First-principles data

- otherwise H-covered Si(110), reaction Si2H6(g) → SiH3* + SiH3* (dissociative adsorption) at two top atoms that surface each other across a trough (bare Si and bare Si), 1.25 nm² cell: HSE06-D3(BJ)//r2SCAN+rVV10 (remark: not checked against measurements) pre-reaction adsorption energy, negative when bound -0.44 eV, E$_{rxn}$ (product vs. separated reactants) -2.62 eV
- otherwise H-covered Si(110), reaction Si2H6(g) → Si2H5* + H* (dissociative adsorption) at two bonded surface atoms (bare Ge and bare Ge), 1.25 nm² cell: HSE06-D3(BJ)//r2SCAN+rVV10 with a CCSD(T) cluster correction (remark: not checked against measurements) pre-reaction adsorption energy, negative when bound -0.45 eV, E$_{rxn}$ (product vs. separated reactants) -1.95 eV
- fluorinated α-Al$_{2}$O$_{3}$(0001) with 15.3 F/nm², ligand transfer F* + AlCl(CH3)2 → Cl* + AlF(CH3)2, which hands Cl to a top Al atom (originally bonded to 3 O and 3 F; already with 1 Cl in place of as many F), 1.37 nm² cell: RPBE//r2SCAN+rVV10 (remark: not checked against measurements) binding energy of the reactant on the surface before reaction (negative if bound) 0.26 eV, energy change of reaction at infinite separation of reactants and products, using the lowest-energy form of the surface found 1.29 eV
- α-cristobalite SiO2(101) with 4.9 single silanols per nm², reaction O-H* + Ru(EtCp)(dmpd) → O-Ru(dmpd)* + EtCpH (first ligand exchange; dmpd = 2,4-dimethylpentadienyl), 1.63 nm² cell: ωB97M-V//r2SCAN+rVV10 (remark: not checked against measurements) pre-reaction adsorption energy, negative when bound -1.16 eV, E(separated products) − E(separated reactants) 1.72 eV, energy change from the separated reactants to the separated products, at the energetically preferred site found 1.27 eV, reaction energy to the adsorbed product state, referenced to the separated reactants, before desorption 0.06 eV, E$_{des}$ of the gaseous product 1.66 eV
- clean (111) surface of germanium in its 2×2 adatom reconstruction, reaction PH3(g) → PH2* + H* (dissociative adsorption; PH2 goes to the Ge rest atom and H to the Ge adatom) at an adatom and the nearest rest atom (bare Ge and bare Ge), 1.66 nm² cell: rev-vdW-DF2//r2SCAN+rVV10 (remark: not checked against measurements) pre-reaction adsorption energy, negative when bound -0.09 eV, E$_{rxn}$ (product vs. separated reactants) -0.61 eV
- NH$_{2}$/NH-terminated β-Si$_{3}$N$_{4}$(0001) (6.0 and 6.0 nm⁻², respectively), etch step (*N)2(*NH)Si(NH2) + HF(g) → (*N)(*NH)SiF(NH2) + *NH (HF breaking the Si-N back bond (to *N), with a neighbouring group of the surface as the proton's relay), 1.50 nm² cell: ωB97M-V//r2SCAN+rVV10 with a CCSD(T) cluster correction (remark: not checked against measurements) binding energy of the reactant on the surface before reaction (negative if bound) -0.58 eV
- hydroxylated monoclinic HfO2(001), with 7.6 bridging OH per nm², reaction O-Hf(C5H5)(NMe2)2* + H2O → O-Hf(C5H5)(NMe2)(OH)* + HNMe2 (co-reactant's ligand exchange; following O-H* + HfCp(NMe2)3 → O-Hf(C5H5)(NMe2)2* + HNMe2; the grafted Hf is bonded to two O and one OH of the surface), 1.06 nm² cell: RPBE//r2SCAN+rVV10 (remark: not checked against measurements) pre-reaction adsorption energy, negative when bound -0.20 eV, E(separated products) − E(separated reactants) -1.44 eV, energy change from the separated reactants to the separated products, at the energetically preferred site found -2.05 eV, reaction energy to the adsorbed product state, referenced to the separated reactants, before desorption -0.57 eV, E$_{des}$ of the gaseous product -0.87 eV
- clean (2×1)-reconstructed Si$_{0.75}$Ge$_{0.25}$(001) under −1.0% epitaxial strain, matched to Si, reaction SiH2Cl2(g) → SiHCl2* + H* (dissociative adsorption) at the two atoms of one dimer (bare Ge and bare Ge), 2.36 nm² cell: rev-vdW-DF2//r2SCAN+rVV10 (remark: not checked against measurements; one random arrangement of the alloy) pre-reaction adsorption energy, negative when bound -0.44 eV, E$_{rxn}$ (product vs. separated reactants) -1.49 eV
- β-ZrF$_{4}$(100) plus one ZrF$_{4}$ formula unit, ligand transfer F* + HCl → Cl* + HF, which hands Cl to the added Zr atom (originally bonded to 6 F), 1.54 nm² cell: ωB97M-V//r2SCAN+rVV10 (remark: not checked against measurements) binding energy of the reactant on the surface before reaction (negative if bound) -0.48 eV, energy of reaction between the separated reactants and the separated products 0.39 eV, reaction energy to the adsorbed products, referenced to the separated reactants, excluding desorption -0.67 eV, desorption energy (E$_{des}$) of the gas-phase product 1.06 eV
- bare monoclinic ZrO2(-111), etch step Cl2(g) → Cl (on 1 O and 1 Zr) + Cl (on 2 Zr) (Cl2 breaking its Cl-Cl bond), 1.33 nm² cell: r2SCAN+rVV10 (remark: not checked against measurements) binding energy of the reactant on the surface before reaction (negative if bound) -0.74 eV, product energy with respect to the separated reactants -1.50 eV